Calculations on W substituting for one Ti atom at a depth of 5.1 Å in Si/Ti-terminated TiSi(210) (a > c > b) with rev-vdW-DF2 yield a vertical offset of W above the highest atoms of the clean substrate of -5.15 Å, a distance of W from the ideal lattice position of 0.02 Å, a d_min(W–Si) of 2.54 Å, a d_min(W–Ti) of 3.18 Å, a partial charge on W from Bader analysis of 0.11 e and a maximum host-atom displacement of 0.05 Å.
Calculations on one Br atom on free-standing graphene with a divacancy whose 4 rim atoms are replaced by N and O in turn with transition-state theory on rev-vdW-DF2 on r2SCAN+rVV10 geometries (remark: not checked against measurements; bonds of the sheet break open; the atom probably desorbs more easily than it passes; rough, by a factor of ten or more; no tunnelling) yield a common logarithm of the rate per second of passage over the barrier through the sheet, from where it lands, at 25 °C of -39.0 and a common logarithm of the rate per second of passage over the barrier through the sheet, from where it lands, at 400 °C of -11.0.
Calculations on one impact of a neutral 15 eV He atom on clean W(100) (θ = 0° from the surface normal, impact parameters b_1 = 1.86 Å and b_2 = 1.91 Å (both top-layer W), T_slab = 0 K, depth = 0 at the topmost host atom, negative above) with r2SCAN molecular dynamics (remark: one trajectory, not a mean) yield a projectile depth at 253.9 fs of 1.63 Å.
With r2SCAN, we obtain for the Si vacancy on Mo/Si-terminated C11b MoSi2(103) (ideal cut) (remark: not checked against measurements; may include the magnetism of the slab's underside; uses lower magnetic states in which it wasn't relaxed; this ideal face wouldn't be stable in equilibrium; may not be converged with the cell's size) a 300 °C effective formation energy referred to the bulk crystal at stoichiometry of 1.30 eV.